Computed values

## Fe2TlKCl8 [C2/m]
r2SCAN+U+rVV10 results
largest local spin moment inside an integration sphere: 3.90 Bohr magnetons

## Ca4MgNi3Si8O24 [C2]
r2SCAN+U results
magnetization M: 0.00 μB/atom